First-principles data

We ran r2SCAN meta-GGA on BiScTe3 (space group R3m) and found that its density is 6.33 g/cm³, its energy above competing phases is 25 meV/atom and its cohesive energy is 3.45 eV/atom.
When Ti2Ta3Mo4 (space group I4/mmm) is calculated with r2SCAN meta-GGA, the density is 11.48 g/cm³, the energy above competing phases is 72 meV/atom, the cohesive energy is 6.29 eV/atom and the states at Fermi level is 1.31 per eV per atom.
In the lab, SrO (cubic, Fm-3m) shows a density of 4.99 g/cm³ (single crystal, 300 K). When zinc-blende SrO (space group F4̄3m, #216) is calculated with r²SCAN+U, the density is 3.95 g/cm³.
We ran r²SCAN+rVV10 on PbCd12Zn3Se16 (space group I-43m) and found that its density is 5.65 g/cm³, its energy above competing phases is 32 meV/atom and its cohesive energy is 2.81 eV/atom.
We ran r²SCAN+rVV10 on As3 Au1 Ge2 (space group Cc, #9) and found that its density is 6.70 g/cm³, its energy above competing phases is 109 meV/atom, its cohesive energy is 3.50 eV/atom and its states at Fermi level is 0.09 per eV per atom.
We ran HSE06 hybrid DFT on ordered Mg₀.₀₆₂₅Hg₀.₅Cd₀.₄₃₇₅O (space group C2/m, #12) and found that its density is 8.56 g/cm³ and its energy above competing phases is 6 meV/atom.
When Cd2 Te3 Zn1 (space group Cc, #9) is calculated with r²SCAN+rVV10, the density is 5.76 g/cm³, the energy above competing phases is 4 meV/atom and the cohesive energy is 2.48 eV/atom.
When Cu1 Hf7 Pd16 Sn8 (space group Fm3̄m, #225) is calculated with r2SCAN meta-GGA, the density is 11.81 g/cm³, the energy above competing phases is 65 meV/atom, the cohesive energy is 5.04 eV/atom and the states at Fermi level is 0.33 per eV per atom.
When Sc (P63/mmc) is measured, the density is 2.99 g/cm³ (α, 293 K) and the cohesive energy is 3.93 eV per atom (0 K). We ran r2SCAN meta-GGA on hcp Sc (space group P63/mmc) and found that its density is 2.99 g/cm³, its energy above competing phases is 0 meV/atom, its cohesive energy is 4.03 eV/atom and its states at Fermi level is 0.84 per eV per atom.
We ran r²SCAN+U on Cu5O2(AsO4)2 (space group P-1) and found that its density is 5.30 g/cm³ and its energy above competing phases is 8 meV/atom.
As measured, Ta2AlC (P63/mmc) has a density of 11.82 g/cm³. We ran r2SCAN meta-GGA on 211 MAX phase Ta₂AlC (no spin) and found that its density is 11.67 g/cm³, its cohesive energy is 7.37 eV/atom and its states at Fermi level is 0.312 per eV per atom.
Experimentally, Al2W3O12 (Pbcn) has a density of 5080 kg/m³. When orthorhombic Al₂W₃O₁₂ is calculated with r2SCAN meta-GGA, the density is 5.06 g/cm³, the energy above competing phases is 12 meV/atom and the cohesive energy is 6.43 eV/atom.
When O3 Rb2 Ti1 (space group Cmcm, #63) (no spin) is calculated with r²SCAN+rVV10, the density is 4.31 g/cm³ and the cohesive energy is 5.19 eV/atom.
Experiment gives O2 Sr1 (tetragonal, I4/mmm) a density of 4.78 g/cm³ (298 K). When O2 Sr1 (space group Pnma, #62) is calculated with r²SCAN+rVV10, the density is 4.46 g/cm³, the energy above competing phases is 28 meV/atom and the cohesive energy is 4.69 eV/atom.
We ran r2SCAN meta-GGA on Ga17 Ru7 Zr6 (space group Fm3̄m, #225) and found that its density is 8.56 g/cm³, its cohesive energy is 4.80 eV/atom and its states at Fermi level is 0.306 per eV per atom.
We ran r2SCAN meta-GGA on Pt2 Sc3 (space group P3̄m1, #164) and found that its density is 8.59 g/cm³, its energy above competing phases is 0 meV/atom, its cohesive energy is 5.85 eV/atom and its states at Fermi level is 0.50 per eV per atom.
When Be1 Pt1 Rh1 Zn1 (space group F4̄3m, #216) is calculated with r2SCAN meta-GGA, the density is 12.47 g/cm³, the energy above competing phases is 93 meV/atom, the cohesive energy is 4.70 eV/atom and the states at Fermi level is 0.25 per eV per atom.
When C3 Hf4 Sn1 (space group P6₃/mmc, #194) is calculated with r2SCAN meta-GGA, the density is 12.09 g/cm³, the energy above competing phases is 0 meV/atom, the cohesive energy is 7.43 eV/atom and the states at Fermi level is 0.27 per eV per atom.
Experiment gives TaSe2 (P63/mmc) a density of 8.66 g/cm³ (2H). We ran vdW-DF3-opt2 on 2H-TaSe₂ and found that its density is 8.51 g/cm³, its energy above competing phases is 6 meV/atom and its states at Fermi level is 0.93 per eV per atom.
When As7 Ga8 N1 (space group F4̄3m, #216) is calculated with r²SCAN+rVV10, the density is 5.45 g/cm³, the energy above competing phases is 135 meV/atom, the cohesive energy is 3.49 eV/atom and the states at Fermi level is 0.06 per eV per atom.
We ran r²SCAN+rVV10 on Ag1 C2 N3 (space group P3₁21, #152) and found that its density is 3.60 g/cm³, its energy above competing phases is 411 meV/atom and its cohesive energy is 5.11 eV/atom.
We ran r2SCAN meta-GGA on Cu2 Ge2 Tm1 (space group I4/mmm, #139) and found that its density is 8.99 g/cm³, its energy above competing phases is -14 meV/atom and its states at Fermi level is 0.19 per eV per atom.
We ran r2SCAN meta-GGA on ZrRh7 (space group Fm-3m) and found that its density is 11.69 g/cm³, its energy above competing phases is 4 meV/atom, its cohesive energy is 5.84 eV/atom and its states at Fermi level is 0.86 per eV per atom.
Experimentally, MgTiO3 (R-3) has a density of 3.91 g/cm³ (single crystal, synthetic crystals, specific gravity). When LiNbO3-type MgTiO₃ is calculated with r²SCAN+U, the density is 3.91 g/cm³ and the energy above competing phases is 22 meV/atom.
We ran r2SCAN meta-GGA on DyRhGa5 (space group P4/mmm) and found that its density is 8.17 g/cm³, its energy above competing phases is 11 meV/atom and its states at Fermi level is 0.25 per eV per atom.
We ran r2SCAN meta-GGA on Y2Ag3 (space group I4/mmm) and found that its density is 7.45 g/cm³, its energy above competing phases is 18 meV/atom, its cohesive energy is 3.67 eV/atom and its states at Fermi level is 0.63 per eV per atom.
We ran r²SCAN+rVV10 on RbNa3Tl (space group Cmmm) and found that its density is 2.87 g/cm³, its energy above competing phases is 32 meV/atom, its cohesive energy is 1.36 eV/atom and its states at Fermi level is 0.46 per eV per atom.
We ran r2SCAN meta-GGA on B2 Ni1 Ti2 (space group P4/mbm, #127) and found that its density is 5.65 g/cm³, its energy above competing phases is 58 meV/atom, its cohesive energy is 6.05 eV/atom and its states at Fermi level is 0.55 per eV per atom.
Experimentally, Bi2 Se6 Sn3 (orthorhombic) has a density of 6.883 g/cm³ (calculated from X-ray cell). We ran r²SCAN+rVV10 on Bi2 Se6 Sn3 (space group R3̄m, #166) and found that its density is 6.76 g/cm³, its energy above competing phases is 22 meV/atom and its cohesive energy is 3.32 eV/atom.
When Cd2AuAlS4 (space group I-42m) is calculated with r2SCAN meta-GGA, the density is 5.21 g/cm³, the energy above competing phases is 69 meV/atom and the cohesive energy is 3.38 eV/atom.
When Ru3 W1 (space group P6̄m2, #187) is calculated with r²SCAN+rVV10, the density is 14.43 g/cm³, the energy above competing phases is 132 meV/atom, the cohesive energy is 7.04 eV/atom and the states at Fermi level is 0.96 per eV per atom.
We ran r2SCAN meta-GGA on Ni7 P2 Zn1 (space group I4/mmm, #139) and found that its density is 7.85 g/cm³, its energy above competing phases is 21 meV/atom, its cohesive energy is 4.47 eV/atom and its states at Fermi level is 0.50 per eV per atom.